First-principles data

We ran r²SCAN+U on Cd2Fe2O7 (space group Fd-3m) and found that its average net Bader charge per Cd atom is 1.38 e, its average net Bader charge per Fe atom is 2.02 e and its average net Bader charge per O atom is -0.97 e.
When B2Co3Sc (space group P6/mmm) is calculated with DFT-r2SCAN, the average net Bader charge per Sc atom is 1.61 e, the average net Bader charge per Co atom is -0.25 e and the average net Bader charge per B atom is -0.43 e.